Simulation summary

At the HSE06 level, orthorhombic cesium gallium bromide CsGaBr4 in Pnma shows a calculated band gap of 4.77 eV.
According to LDA, the trigonal SrBeAsH(11-20) surface in P3m1 (film thickness 5.9 Å) has a calculated direct band gap of 1.408 eV.
At the r2SCAN level, Tl-site Cd in monoclinic potassium thallium indium oxide K2TlInO4 in P2/m (1-in-6 replacement) shows a M_tot per cell of 1 μ_B and a maximum site-projected spin moment of 0.186 μ_B.
According to r2SCAN, orthorhombic TaNb2W6Al3 intermetallic in Immm has a compression modulus of 224 GPa.